Calculated properties

At the DD-r²SCAN level, the point defect Ir_Hf in monoclinic HfO₂ (P2₁/c) (μ_tot(q = 0) = 1 μB, μ_tot(q = -1) = 0 μB) (remark: the host also self-traps holes; from an extrapolated curve; such barriers missed their lab check, and real ones can be far lower) shows a hole capture barrier E_b (classical, CCD, initial charge state q = -1) of 1.45 eV.